Calculated properties

Task: estimate the mBJ result for RbCrI3 (space group #12).
Answer: maximum atom-resolved spin moment 3.722 Bohr magnetons

Task: estimate the r2SCAN+D3(BJ) result for C2N2S (space group Pbca) (+1% biaxial strain in the (100) plane).
Answer: longest center-to-vertex distance in the N coordination polyhedron 1.157 angstrom and strain perpendicular to the (100) plane -0.770 %

Q: What does vdW-DF2 give for WCrNi6 (space group Pmm2)?
A: The net magnetic moment μ is 0.0 μ_B/atom.

Q: What does PBEsol give for Sr3MnN3 (space group #176) (-1% (0001) biaxial strain)?
A: The calculated E_gap is 0.0 eV.

Q: What does MACE-MPA-0 (machine-learned potential) give for Ru3Ge4 (space group #12)?
A: The formation enthalpy is -0.1 eV per atom.

Q: What does PET-OMat-S (machine-learned potential) give for NaHg2AlS4 (space group #121)?
A: The C44 is 21.37 GPa, the Poisson's ratio (Voigt–Reuss–Hill average) is 0.365, the v_L (polycrystal) is 3.605 km s⁻¹, the transverse sound velocity v_t of the polycrystalline aggregate is 1.660 km s⁻¹ and the Debye temperature Θ_D from the average sound velocity is 190.3 K.

Task: estimate the HSE06 result for Cu3TaS3Te (space group #160) (uniaxial strain ε = -1% along [1-100]) (remark: doubtful).
Answer: effective mass of electrons 1.07 m₀

Q: What does PBEsol+DMFT give for Fe2Rh5Cu (space group #139)?
A: The largest paramagnetic-state d-shell local moment at long times is 2.404 Bohr magnetons and the maximum instantaneous local moment of a d shell is 2.721 Bohr magnetons.

Q: What does PBEsol give for PdSi (palladium monosilicide) (space group #221) (under 3 GPa)?
A: The K_0 is 188 GPa.

Task: estimate the r²SCAN result for Ba4Ga3Pb (space group Pmm2) (on the lattice of Ba4Ga3Ge).
Answer: mean distance to the closest neighbouring atom 3.085 angstrom and ⟨d_NN⟩ (Pb site, 2-fold coordination) 2.814 angstrom

Task: estimate the LDA result for CrMo2SiN2 (space group #99) (remark: doubtful: it includes the strain energy of another functional's geometry).
Answer: formation enthalpy -0.6 eV per atom

Q: What does revTPSS give for SnGeSeTe (space group #166) (ordering with R-3m symmetry, 38% of pairs unlike) (remark: doubtful: it includes the strain energy of another functional's geometry)?
A: The ΔE relative to the R-3m ordered structure (25% unlike pairs) is -0.007 meV per atom.

Q: What does MS1 give for CaPd2GeSi (space group #129)?
A: The formation enthalpy is -0.7 eV per atom.

Q: What does HSE12s give for Ti5Ta (space group #189) (uniaxial strain ε = +1.2% along [0001])?
A: The calculated E_gap is 0.0 eV.

Q: What does PET-MAD-S 1.6+D3(BJ) (machine-learned potential) give for CFN (space group Pmmn) (remark: doubtful: it relaxed to a cell whose proportions differ from the given one's by over 8%)?
A: The formation enthalpy is -0.2 eV per atom.

Q: What does r²SCAN give for Y3CuS6 (space group #2)?
A: The Debye temperature Θ_D from the average sound velocity is 313.9 K.